At the GGA-PBEsol level, CuRh8 (I4/mmm) shows a formation energy of 0.06 eV/atom.

At the PET-OMAD-S (machine-learned potential) level, InSc2CSn (P4/mmm) shows a formation energy of -0.39 eV/atom.

At the HSE06 hybrid DFT level, GdAg2Zn (C2/c) (remark: doubtful: it includes the strain energy of another functional's geometry) shows a formation energy of -0.22 eV/atom.

At the SCAN level, ZrSiC2 (R3m) (remark: doubtful: it includes the strain energy of another functional's geometry) shows a formation energy of 0.32 eV/atom.

At the r2SCAN meta-GGA level, La3TaS7 (Cmcm) shows a formation energy of -2.06 eV/atom.

At the SCAN level, SnLa2SrO6 (R-3) shows a formation energy of -3.11 eV/atom.

At the LAK level, Ta2Nb2VN5 (P-6m2) (remark: doubtful: it includes the strain energy of another functional's geometry) shows a formation energy of -1.23 eV/atom.

At the rev-vdW-DF2 level, Al2CdGeO6 (P-3m1) shows a formation energy of -2.19 eV/atom.

At the SOGGA11 level, Zr3Ga4 (Immm) shows a formation energy of -0.62 eV/atom.

According to LAK, SnLaSbO6 (P-31m) (remark: doubtful: it includes the strain energy of another functional's geometry) has a formation energy of -2.46 eV/atom.

At the rSCAN level, BaSr2BN3 (P4/mmm) (remark: doubtful: it includes the strain energy of another functional's geometry) shows a formation energy of -1.05 eV/atom.

According to DFT-LDA, Mo2TiWS8 (Imm2) (remark: doubtful: it includes the strain energy of another functional's geometry) has a formation energy of -1.20 eV/atom.

At the optB88-vdW level, PtSeTe (P3m1) shows a formation energy of -0.37 eV/atom.

At the GGA-PBEsol level, CsRbOsO4 (I-4) shows a formation energy of -1.37 eV/atom.

At the GGA-PBEsol level, AlNiPdHf (P63mc) shows a formation energy of -0.73 eV/atom.

At the SevenNet-l3i5+D3(BJ) (machine-learned potential) level, OsBeSi (I4mm) shows a formation energy of -0.45 eV/atom.

According to r2SCAN meta-GGA, Ir3Nb (P63/mmc) has a formation energy of -0.68 eV/atom.

According to GGA-PBEsol, PtLaPO (P4/nmm) has a formation energy of -1.99 eV/atom.

According to rSCAN, Rh2CrGe (I4/mmm) (remark: doubtful: it includes the strain energy of another functional's geometry) has a formation energy of -0.43 eV/atom.

At the WC level, Pt3Hf5 (P-4m2) (remark: doubtful: it includes the strain energy of another functional's geometry) shows a formation energy of -0.75 eV/atom.

At the rev-vdW-DF2 level, BiAlS (C2/m) shows a formation energy of -0.60 eV/atom.

According to r2SCAN meta-GGA, Ni5Pt4 (I4/mmm) (remark: doubtful: it includes the strain energy of another functional's geometry) has a formation energy of -0.09 eV/atom.

At the r2SCAN+rVV10 level, Mo2SnS2Se4 (P3m1) shows a formation energy of -0.55 eV/atom.

At the r2SCAN meta-GGA level, strontium zirconium selenide (Pnma) shows a formation energy of -1.89 eV/atom.

According to DFT-LDA, C15 Bi2Rb (remark: doubtful: it includes the strain energy of another functional's geometry) has a formation energy of -0.40 eV/atom.

According to r2SCAN+SOC, ordered ZrMoSi0.25Ge0.75 (Pm) has a formation energy of -0.68 eV/atom.

According to MACE-MPA-0 (machine-learned potential), TiCoPtZn (I-4m2) has a formation energy of -0.56 eV/atom.

According to r2SCAN+rVV10, Mn2NbS6 (C2/m) has a formation energy of -0.99 eV/atom.

At the PET-OMat-S (machine-learned potential) level, Au5Cu (C2/m) shows a formation energy of -0.02 eV/atom.

At the r2SCAN+rVV10 level, Hf2Al2O7 (C2/m) shows a formation energy of -3.35 eV/atom.

At the DFT-LDA level, Ru2BC3 (Fmm2) (remark: doubtful: it includes the strain energy of another functional's geometry) shows a formation energy of 0.40 eV/atom.

At the GGA-PBEsol level, Cd2ZnSe2Te (P3m1) shows a formation energy of -0.51 eV/atom.